Simulation summary

Within HSEsol, a 2D sheet of Ge1 Se1 (biaxial strain ε_∥ = -3%) (remark: doubtful: the k-points may have missed a band edge, or a crossing of bands) is found to have a calculated lowest direct bandgap of 1.008 eV.
A sheet of WMoS4 was studied in GFN1-xTB (tight binding), where its effective mass of electrons equals 0.50 m_0.
NbP (P63/mmc) was studied in PET-MAD-S 1.6 (machine-learned potential), where its shear modulus (VRH average) equals 112.4 GPa, its VRH Young's modulus equals 276.6 GPa, its relative energy vs. the I41md polymorph equals 61.70 meV/atom, its ν (Hill average) equals 0.230, its polycrystalline longitudinal sound velocity equals 7.049 km s⁻¹ and its polycrystalline shear wave velocity equals 4.174 km s⁻¹.
monoclinic ordered InP0.375As0.625 (Pm, no. 6) (Pm-type order, 42% pairs of dissimilar atoms) was studied in DFT (PBEsol), where its cell volume per atom equals 27.2 Å³ per atom.
Within PET-OMAD-S (machine-learned potential), monoclinic ordered ZnSe0.75Te0.25 (Cm, no. 8) (+3% [010] uniaxial strain) is found to have an E_strain of 4.756 meV/atom and a σ_uniaxial (tensile > 0) of 2.087 GPa.
Within DFT (PBEsol), cubic Cd2 Pt1 (Fm-3m, no. 225) (with the lattice vectors of PtGa2) is found to have an average nearest-neighbor distance ⟨d_NN⟩ of 2.564 angstrom and an average distance from the Cd site to its 4 nearest neighbors of 2.564 angstrom.
Within HSEsol, trigonal B1 Ga1 N3 Sc1 (P3m1, no. 156) is found to have a calculated electronic band gap of 3.38 eV.
Within DFT-LDA, SnGe (F-43m) (at 6 GPa) is found to have a density of states at the Fermi level of 0.006 states/eV per atom.
Within B3LYP, wurtzite GaAs (P63mc) is found to have a calculated electronic band gap of 1.66 eV. When GaAs (sphalerite, F-43m) is measured, the band gap is 1.42 eV (298 K).
rhombohedral ordered In0.25Ga0.25Al0.5P (R3m, no. 160) (under biaxial strain of +0.75% in the (10-10) plane) was studied in DFT (PBEsol), where its unit-cell edge length c equals 38.93 angstrom, its crystallographic density D_x equals 3.457 g/cc, its average nearest-neighbor distance ⟨d_NN⟩ equals 2.389 angstrom, its distance from aluminum to the closest atom in its first coordination shell equals 2.362 angstrom, its first-shell Al bond distance (max.) equals 2.401 angstrom and its lattice strain perpendicular to the (10-10) planes equals -0.515 %.
Within r2SCAN+rVV10, cubic Nb1 O6 Sn1 Sr1 Ti1 (F-43m, no. 216) (under 2.5 GPa pressure) is found to have a density of states within about 0.2 eV of the Fermi energy of 0.255 states/eV per atom.
monoclinic ordered Ge0.25Si0.75O2 (C2, no. 5) was studied in PBE0, where its calculated electronic band gap equals 7.33 eV.